Computed values

1. Mn4As3 (001) [C2/m], half a plane of Mn termination above As, Mn, As, Mn and MnAs: r²SCAN work function 4.25 eV
2. La4Au3Ge (010) [Pmm2], La2Au2 termination above La2AuGe: r²SCAN work function 2.94 eV